Computed values

When the aqueous cleavage of the P-F bond of [PH(O)2-F]⁻ by OH⁻ (3 further explicit waters, etchant at 1 mol/L, direct path with no adduct) is calculated with LC-ωPBE-D3(BJ)/SMD//B3LYP-D4 (remark: this method missed its lab check; continuum solvation is poor at so high a charge), the maximum Gibbs energy rise from the reactants or any minimum to a later transition state at 25 °C is 87.2 kJ mol⁻¹ and the log10 of the reaction rate per bond in 1/s from the Eyring equation at 25 °C with 1 M etchant is -2.5.

When Ge-substituted Pca2₁ Hf0.5Zr0.5O2, 6.25% of cation sites ((001) film at -1% biaxial strain, one quasi-random Hf15Zr15Ge2O64 cell, uniform polarization reversal through the tetragonal structure) is calculated with HSE06 on r2SCAN+rVV10 geometries (remark: not checked against measurements), the energy barrier for polarization reversal is 33.6 meV per formula unit.

When CHNH2* dissociation to CHNH* + H* at the (0001) surface of ruthenium is calculated with r2SCAN+rVV10//rev-vdW-DF2 (remark: the same calculation in rev-vdW-DF2 missed its lab check), the Ea from the adsorbed reactant is 1.03 eV.

We ran LAK on r2SCAN geometries on a Zn atom (bonded to 4 O; 2.44 Å from the defect) at interstitial H (charge -1; as H on metal; nearest metals Ga at 1.6 Å, Zn at 2.4 Å, Zn at 2.4 Å, Zn at 2.8 Å and In at 3.0 Å) in amorphous InGaZnO4 of low density (5.24 g/cm³) (remark: such values missed their lab check; a learned potential made the glass; usually not the lowest form at this charge) and found that its ⁶⁷Zn quadrupolar coupling constant C_Q is -15.6 MHz.

When an O atom (bonded to 3 In and 1 Zn; 3.15 Å from the defect) at an O vacancy (charge +2; the missing O was bonded to 4 In; nearest metals In at 2.3 Å, In at 2.3 Å, In at 2.5 Å, In at 2.6 Å and Ga at 3.7 Å) in amorphous 4:1:1 indium-gallium-zinc oxide is calculated with LAK on r2SCAN geometries (remark: such values missed their lab check; a learned potential made the glass), the ¹⁷O quadrupole coupling constant (C_Q) is 2.53 MHz.

When an unsupported 5-cation-layer ZrO2 (111) slab cleaved from the monoclinic P21/c phase (with 4 × (O replaced by 2 F) on each face per 49 Å² cell) is calculated with r2SCAN+rVV10 (remark: the same calculation in HSE06 missed its lab check; the k-mesh can miss a band edge), the ionization energy (IE) from the bulk VBM to the mean vacuum level of the two faces is 9.77 eV.

We ran HSE06 hybrid DFT on a Zn_i center in ordered In0.75Al0.25As (P-43m, #215) (an ordered alloy, with the pure elements as reservoirs) (remark: a lower state may be missing; not checked against measurements) and found that its energy of defect formation with the Fermi level at the gap centre is 0.98 eV, its most stable charge state with the Fermi level at midgap is 2 e and its formation energy in the +2 charge state with the Fermi level at the valence band maximum is -0.06 eV.

When gaseous Al(CH3)I2 is calculated with PBE0-D3(BJ), the Al-C coordination bond length, from central Al to ligand C is 1.934 Å, the Al-I coordination bond length, from central Al to ligand I is 2.47 Å, the net atomic charge of the central Al (IAO analysis) is 0.72 e and the q_Bader of the central Al is 2.20 e.

We ran r2SCAN+rVV10 on a free-standing Hf0.5Zr0.5O2 slab (parent phase: polar orthorhombic Pca21, orientation: (110), cation layers: 8) (polar axis c, Hf and Zr in alternate planes, with 5 H2O taken up on each face per 37 Å² cell) (remark: not checked against measurements; rough) and found that its singlet-to-triplet excitation energy is 4.9 eV.

We ran PBE0-D3(BJ)//ωB97X-D3(BJ) on the gas-phase dissociative electron attachment e⁻ + InHF2 → InHF⁻ + F (remark: not checked against measurements) and found that its minimum energy thermochemically required for the reaction at 0 K is 2.69 eV.

When the reaction cyclo[C(CH2CH3)CH2CH2CH2CH2]* → cyclo[C(CH2CH3)CH2CH2CH2CH]* + H* on Mo(110) is calculated with harmonic transition-state theory on optB88-vdW//rev-vdW-DF2 (remark: the same calculation in rev-vdW-DF2 missed its lab check on barriers), the log10 of the rate constant of the forward reaction in s⁻¹ at 200 °C is 12.1, the log10 of the rate constant of the forward reaction in s⁻¹ at 300 °C is 12.3, the log10 of the rate constant of the forward reaction in s⁻¹ at 400 °C is 12.4 and the log10 of the backward rate constant in site⁻¹ s⁻¹ at 300 °C and unit coverages is 4.6.

We ran r2SCAN meta-GGA on the (N_Si–O_i) defect complex in diamond cubic Si (Fd-3m, #227) (in its lowest form at each charge) and found that its lowest principal value of the force dipole tensor at defect charge q = -1, Fermi level at the top of the valence band (positive when it dilates the crystal) is -17.9 eV, its middle eigenvalue of the elastic dipole tensor, charge state -1, EF at the valence band maximum (positive for lattice expansion) is -7.3 eV and its largest principal elastic dipole component, q = -1, Fermi level referenced to and set at the VBM (positive sign for lattice dilation) is 7.2 eV.